Crystal & Symmetry & System & Method & Remark & Specific surface energy [J/m2] \\
\hline
c-BN & - & (110) surface, slab thickness = 16.7 Å & DFT (PBE) & - & 2.78 \\
Nb$_2$AsP & Imm2, orthorhombic & (010) surface, slab thickness = 3.4 Å & r2SCAN meta-GGA & doubtful: it includes the strain energy of another functional's geometry & 1.91 \\
NiPdSi$_2$ & P2$_1$/m, monoclinic & (001) surface, slab thickness = 5.8 Å & r2SCAN meta-GGA & doubtful: it includes the strain energy of another functional's geometry & 1.79 \\
GeSiN$_2$O & P2$_1$, monoclinic & (100) surface, slab thickness = 4.8 Å & DFT (PBEsol) & - & 1.68 \\
RuWO$_4$ & Cmmm, orthorhombic & (010) surface, slab thickness = 13.7 Å & DFT (PBEsol) & - & 1.21 \\
Al$_2$Sc$_3$N$_5$ & C2/m, monoclinic & (100) surface, slab thickness = 8.8 Å & DFT (PBE) & doubtful: it includes the strain energy of another functional's geometry & 3.01 \\
SnCdO$_3$ & C2/m, monoclinic & (100) surface, slab thickness = 5.8 Å & r2SCAN meta-GGA & doubtful: it includes the strain energy of another functional's geometry & 0.89 \\
Hf2Ta3C5 & Immm & (010) surface, 9.0 Å film & DFT (PBEsol) & - & 1.76 \\
full-Heusler SnMnNi$_2$ & - & (110) surface, slab thickness = 6.4 Å & DFT (PBE) & - & 1.24 \\
alpha-TiO & - & (010) surface, slab thickness = 4.1 Å & SevenNet-0 (machine-learned potential) & - & 0.68 \\
NbTaSc$_2$O$_8$ & Immm, orthorhombic & (001) surface, slab thickness = 6.8 Å & DFT (PBE) & doubtful: it includes the strain energy of another functional's geometry & 0.30 \\
MgHf2O5 & Cmcm & (001) surface, 5.2 Å film & SevenNet-l3i5 (machine-learned potential) & - & 1.64 \\
ZnCdSe$_2$ & P3m1, trigonal & (11$\bar{2}$0) surface, slab thickness = 12.4 Å & r2SCAN meta-GGA & - & 0.29 \\
ZnMnTe$_2$ & P$\bar{3}$m1, trigonal & (10$\bar{1}$0) surface, slab thickness = 3.6 Å & DFT (PBE) & - & 0.33 \\
PdPtGeSi & Pmc2$_1$, orthorhombic & (010) surface, slab thickness = 6.1 Å & PW91 & doubtful: it includes the strain energy of another functional's geometry & 1.42 \\
fluorite-type CoSi$_2$ & - & (311) surface, slab thickness = 4.8 Å & PET-OMat-S (machine-learned potential) & - & 1.85 \\
CuAu$_6$ & R$\bar{3}$m, rhombohedral & (11$\bar{2}$0) surface, slab thickness = 5.8 Å & DFT (PBEsol) & doubtful: it includes the strain energy of another functional's geometry & 1.55 \\
Al$_3$Ga$_2$Sb$_5$ & C2, monoclinic & (100) surface, slab thickness = 19.4 Å & PW91 & doubtful: it includes the strain energy of another functional's geometry & 0.81 \\
trigonal Te & P3$_1$21, trigonal & (0001) surface, slab thickness = 6.0 Å & r2SCAN+rVV10 & doubtful: it includes the strain energy of another functional's geometry & 0.27 \\
NiCo$_2$Si$_6$ & Immm, orthorhombic & (100) surface, slab thickness = 5.7 Å & SevenNet-l3i5 (machine-learned potential) & - & 1.53 \\
GaIn$_2$PAs$_2$ & P3m1, trigonal & (11$\bar{2}$0) surface, slab thickness = 6.3 Å & DFT (PBEsol) & doubtful: it includes the strain energy of another functional's geometry & 0.64 \\
AlAgCo & P3m1, trigonal & (11$\bar{2}$0) surface, slab thickness = 4.2 Å & EAM (force field) & - & 1.38 \\
MnP-type PdGe & Pnma & (010) surface, 5.3 Å film & DFT-LDA & doubtful: it includes the strain energy of another functional's geometry & 1.36 \\
InPtLa & P$\bar{6}$2m, hexagonal & (10$\bar{1}$0) surface, slab thickness = 6.7 Å & PET-MAD-S 1.6 (machine-learned potential) & - & 1.18 \\